Calculated properties

1. beta-Ga2O3 (C2/m, monoclinic), platinum substituting for gallium (PtGa), charge 0, spin 1/2, on the Ga site with 6 O at a mean 2.00 Å, about C1 symmetry, nucleus: Ga with 6 O at 1.89 to 2.11 Å, 3.1 Å from the atom with the most spin: r²SCAN on HSE06 geometries e²qQ/h for ⁶⁹Ga -10.8 MHz, integrated spin magnetization in the atom's Voronoi volume 0.000 electrons
2. a Si dangling bond (backed by two Si and one O) near the interface of SiO2 on Si0.75Ge0.25(001) strained to Si, 0.7 Å into the Si0.75Ge0.25 from interface 2, total charge +1, reaction: Si-F → bare Si + F in a nearby bond: HSE06 hybrid DFT (remark: one path at one site in one model; not checked against measurements) FS energy w.r.t. neutral passivated site + h⁺ at E_VBM(Si0.75Ge0.25) 1.79 eV
3. interstitial Ga near the interface of amorphous HfO2 on amorphous In3GaZn2O8, 3.5 Å into the amorphous HfO2 from interface 1, bonded to 5 O at charge +3, bonded to 1 Hf + 3 O at charge +1, Fermi level at the VBM of amorphous In3GaZn2O8, against α-Ga: HISS (remark: one site in one model; not converged with the cell's size; a hybrid's energy for a metal is a doubtful reference; not checked against measurements) formation energy for a defect charge of +3 -8.88 eV, formation energy for a defect charge of +2 -4.87 eV, formation energy for a defect charge of +1 -2.03 eV
4. low-cristobalite SiO2(101) (single-silanol coverage: 4.9 nm⁻²), band of the Ru-C stretch of CH bonded to two C and Ru (one mode per cell) at the reacting site before the step O-Ru(C5H5)* + H2O → O-Ru(OH)* + CpH (earlier: RuCp2 binds at O-H and loses Cp as CpH), lateral cell size 1.6 nm²: DFT (PBEsol) (remark: not checked against measurements; less sure, as it couples to atoms that were held) IR intensity per cell with the field normal to the surface 0.5 km/mol